At the level of a mean-field microkinetic model on optB88-vdW//rev-vdW-DF2 (worse than guessing on published processes), thermal ALD of Ti5Si3 on Si/Ti-terminated Ti5Si3(0001) from Ti(N(CH3)2)2Cl2, then SiH2Cl2 (doses: 10 Pa for 2 s then 100 Pa for 10 s, with 5 s purges) (remark: this model missed its lab check; growth from the precursor alone may be false; the model has no sink for the precursor's carbon, so any that stays limits growth; some by-products' volatility is assumed; etching; that may be false, as this functional puts deposition too far uphill; the amount may depend on the film's assumed reach) shows a net Si growth per cycle at 300 °C of -5.6 atoms/nm² and a net Ti growth per cycle at 300 °C of -9.4 atoms/nm². According to a mean-field microkinetic model on r2SCAN+rVV10//rev-vdW-DF2 (worse than guessing on published processes), thermal ALD of TiSi2 on Si-terminated C49-TiSi2(021) (axes a < c < b) from Ti(N(CH3)2)3Cp, then SiH4, then H2 (doses: 10 Pa for 2 s then 100 Pa for 10 s then 100 Pa for 10 s, with 5 s purges) (remark: this model missed its lab check; the model has no sink for the precursor's carbon, so any that stays limits growth; no growth of TiSi2, with solid Si3N4 favoured; that may be false, as this functional puts deposition too far uphill) has a net Si growth per cycle at 100 °C of 0.00 atoms/nm², a net Ti growth per cycle at 100 °C of 0.00 atoms/nm², a net Si growth per cycle at 200 °C of 0.00 atoms/nm², a net Ti growth per cycle at 200 °C of 0.00 atoms/nm², a net Si growth per cycle at 300 °C of 0.00 atoms/nm² and a net Ti growth per cycle at 300 °C of 0.00 atoms/nm². At the level of a mean-field microkinetic model on rev-vdW-DF2 (worse than guessing on published processes), thermal ALD of ZrSi2 on Si-terminated ZrSi2(021) (axes c < a < b) from Zr(N(CH3)2)3Cp, then SiH4 (doses: 10 Pa for 2 s then 100 Pa for 10 s, with 5 s purges) (remark: this model missed its lab check; the model has no sink for the precursor's carbon, so any that stays limits growth; no growth of ZrSi2, with solid SiC favoured; that may be false, as this functional puts deposition too far uphill) shows a net Si growth per cycle at 300 °C of 0.00 atoms/nm², a net Zr growth per cycle at 300 °C of 0.00 atoms/nm², a net Si growth per cycle at 400 °C of 0.0072 atoms/nm² and a net Zr growth per cycle at 400 °C of 0.00 atoms/nm².